Calculated properties

crystal, space group, theory, formation enthalpy [eV atom⁻¹]
Cu2NCl, #115, DFT-PBE, 0.34